Calculated properties

[r²SCAN-L] CuGaHf₄ [I422, no. 97]: electronic DOS in a window of about ±0.2 eV centered on the Fermi energy = 1.036 states/eV per atom
[rVV10] Cl₂GeI₂Pb [P1̄, no. 2] (remark: without LO-TO splitting): highest Γ-point phonon frequency = 231 cm⁻¹
[PBEsol] MgZn4S3Te2 [Imm2], -2% uniaxial strain along [100] (remark: doubtful): static dielectric constant = 9.8
[MS-B86bl] GaP (gallium phosphide) [P6̄m2, no. 187]: electronic DOS in a window of about ±0.2 eV centered on the Fermi energy = 0.377 states/eV per atom, mean Fermi velocity ⟨vF⟩ = 10.97 10⁵ m/s, total energy per atom referenced to the zinc-blende (B3) structure = 583.2 meV/atom
[PBEsol] C₂Hf₃N₂Zr [Pmm2, no. 25]: volume = 12.0 Å3/atom
[HSE06] LiAgIn2Se2S2 [C2]: formation energy from the elements = -0.80 eV per atom
[r2SCAN] 2H-aluminum phosphide, ε_biax = +2% in the (0001) plane: energy relative to the unstrained structure = 10.21 meV/atom, average in-plane stress (σxx + σyy)/2 (tensile > 0) = 3.889 GPa
[HISS] Au₄BaPt [Cmmm, no. 65], external pressure of 1 GPa (remark: without LO-TO splitting): highest Γ-point phonon frequency = 174 cm⁻¹
[rev-vdW-DF2] InSiZr₆ [Pm3̄, no. 200]: volume = 21.0 Å3/atom
[LDA (VWN)] Ag₇Cu [Fm3̄m, no. 225]: electronic DOS in a window of about ±0.2 eV centered on the Fermi energy = 0.292 states/eV per atom
[r2SCAN] Cd₂S₃SeZn₂ [P3m1, no. 156]: volume = 23.2 Å3/atom
[PBEsol] CsRhSe₂ [R3m, no. 160]: lowest Γ-point phonon frequency excluding acoustic modes (imaginary reported as negative) = 64.37 cm⁻¹, κl,avg (300 K) = 4.533 W m-1 K-1, lattice thermal conductivity perpendicular to the c axis at room temperature = 5.687 W m-1 K-1, lattice contribution to the c-axis thermal conductivity at room temperature = 2.227 W m-1 K-1, κl,avg (300 K, no isotope scattering) = 4.585 W m-1 K-1
[r2SCAN] Nb₃Zr₄ [I4/mmm, no. 139], keeping the Ta₄Nb₃ lattice (remark: without LO-TO splitting): highest Γ-point phonon frequency = 207 cm⁻¹
[r2SCAN] TiTaWGa [F-43m], on the lattice of TiTaWAl (remark: doubtful): mean Fermi velocity ⟨vF⟩ = 1.856 10⁵ m/s
[PBEsol] WC-type molybdenum monocarbide, biaxially strained by +3% in the (101̄0) plane, cell otherwise fixed: electronic DOS in a window of about ±0.2 eV centered on the Fermi energy = 0.229 states/eV per atom, mean Fermi velocity ⟨vF⟩ = 5.200 10⁵ m/s, energy relative to the unstrained structure = 50.06 meV/atom, average in-plane stress (σxx + σyy)/2 (tensile > 0) = 24.59 GPa
[HSE06] AgHgMg₂Zn₂ [C2/m, no. 12], ε_biax = +2.25% in the (001) plane (remark: doubtful): energy relative to the unstrained structure = 8.133 meV/atom
[PBEsol] PbS₂ (lead(IV) sulfide) [Pnnm, no. 58]: lowest Γ-point phonon frequency excluding acoustic modes (imaginary reported as negative) = -48.65 cm⁻¹
[HSE06] Pt [Fm-3m], +1% uniaxial strain along [111]: theoretical bandgap = 0.00 eV [lab value: unstrained Pt (Fm-3m): band gap 0 eV (a metal, no gap)]
[PBEsol] NiP₄Pt₃Ru₄ [P4̄3m, no. 215] (remark: without LO-TO splitting): highest Γ-point phonon frequency = 435 cm⁻¹
[r²SCAN+D4] BrCdCl₂Cs [P4/mmm, no. 123]: average high-frequency dielectric constant = 3.361, n∞ (orientational average) = 1.833, optical birefringence (extraordinary minus ordinary) = 0.048
[SevenNet-l3i5 (machine-learned potential)] BiNb₂Ta₃ [Cmmm, no. 65] (remark: doubtful: it relaxed to a cell whose proportions differ from the given one's by over 8%): shear modulus (VRH average) = 16.80 GPa, Young's modulus E in the Hill approximation = 48.81 GPa, maximum phonon frequency at Γ (simulation cell) = 164.5 cm⁻¹, alloy formation enthalpy from the Cmmm parent compounds Nb₅Bi and Ta₅Bi = 21.72 meV/atom, Poisson's ratio from the Hill-averaged bulk and shear moduli = 0.453, polycrystalline longitudinal elastic wave velocity vl = 3.802 km/s
[LDA] Cs2MgBrClI2 [Immm]: Debye temperature derived from elastic moduli = 125.2 K
[PBEsol] BaInSb [Cmc2₁, no. 36] (remark: doubtful): average high-frequency dielectric constant = 15.65, n∞ (orientational average) = 3.956
[r2SCAN] RuTi₂Zn [P4/mmm, no. 123], uniaxially strained by +2% along [001], zero transverse strain: electronic DOS in a window of about ±0.2 eV centered on the Fermi energy = 0.412 states/eV per atom, mean Fermi velocity ⟨vF⟩ = 3.191 10⁵ m/s, energy relative to the unstrained structure = 3.752 meV/atom, tension-positive uniaxial stress = 3.856 GPa